Simulation summary

Within harmonic transition-state theory on optB88-vdW//rev-vdW-DF2, the reaction Ru(EtCp)(dmpd)* → Ru(dmpd)* + (EtCp)* on Ru(10-15) precovered with 5.9 CO per nm² (1.69 nm² cell, dmpd: 2,4-dimethylpentadienyl) (remark: the same calculation in rev-vdW-DF2 missed its lab check on clean surfaces' barriers; no saddle was found on the path; may be too fast, as any rise to the separated fragments isn't counted) is found to have a log10 of the forward rate constant in s⁻¹ (200 °C) of 12.9, a log10 of the forward rate constant in s⁻¹ (300 °C) of 13.1 and a log10 of the forward rate constant in s⁻¹ (400 °C) of 13.1.
Within harmonic transition-state theory on optB88-vdW//rev-vdW-DF2, the reaction Ir(CH2CHCHCH2)(Cp)* → Ir(CH2CHCCH2)(Cp)* + H* on Ir(111) precovered with 1.9 (Cp) per nm² (1.61 nm² cell) (remark: the same calculation in rev-vdW-DF2 missed its lab check on clean surfaces' barriers; the layer has a lower arrangement that the search missed; may be too fast, as any rise to the separated fragments isn't counted) is found to have a log10 of the forward rate constant in s⁻¹ (200 °C) of 9.4, a log10 of the forward rate constant in s⁻¹ (300 °C) of 10.0 and a log10 of the forward rate constant in s⁻¹ (400 °C) of 10.4.
RuO₄* → RuO₃* + O* on H-precovered, Al-terminated RuAl(100) (16.7 H/nm²) (1.07 nm² cell) was studied in harmonic transition-state theory on optB88-vdW//rev-vdW-DF2 (remark: the same calculation in rev-vdW-DF2 missed its lab check on clean surfaces' barriers; the surface itself rearranges; the layer rearranges into a higher form than its reference, and a lower one may exist; the saddle has no imaginary mode on a rigid slab; may be too fast, as any rise to the separated fragments isn't counted), where its log10 of the forward rate constant in s⁻¹ (200 °C) equals 4.2, its log10 of the forward rate constant in s⁻¹ (300 °C) equals 5.8 and its log10 of the forward rate constant in s⁻¹ (400 °C) equals 6.9.
the reaction Mo(C6H6)(CO)3* + O* → Mo(cyclo[CCHCHCHCHCH])(CO)3* + OH* on Mo(110) precovered with 9.1 O per nm² (1.75 nm² cell) was studied in harmonic transition-state theory on r2SCAN+rVV10//rev-vdW-DF2 (remark: the same calculation in rev-vdW-DF2 missed its lab check on clean surfaces' barriers; the barrier may be far too high, as the path may not begin at the reactant's lowest pose; may be too fast, as any rise to the separated fragments isn't counted), where its log10 of the forward rate constant in s⁻¹ (200 °C, per site at unit coverages) equals -16.9, its log10 of the forward rate constant in s⁻¹ (300 °C, per site at unit coverages) equals -11.6 and its log10 of the forward rate constant in s⁻¹ (400 °C, per site at unit coverages) equals -7.8.
Within harmonic transition-state theory on rev-vdW-DF2, the reaction Rh(acac)(cod)* → Rh(cyclo[CH2CH2CHCHCH2CHCHCH])(acac)* + H* on Rh(211) precovered with 5.6 CH3 per nm² (1.78 nm² cell, acac: acetylacetonate, cod: 1,5-cyclooctadiene) (remark: this method missed its lab check on clean surfaces' barriers; may be too fast, as any rise to the separated fragments isn't counted) is found to have a log10 of the forward rate constant in s⁻¹ (200 °C) of 1.8, a log10 of the forward rate constant in s⁻¹ (300 °C) of 3.6, a log10 of the forward rate constant in s⁻¹ (400 °C) of 4.9 and a log10 of the reaction probability per collision from the gas (300 °C, if the layer doesn't block it) of -7.5.